According to r2SCAN, harmonic, Ca2AsI (space group R-3m, rhombohedral) (element: Ca) has a r2SCAN rms vibrational amplitude of Ca per Cartesian direction at 298 K of 0.110 angstrom.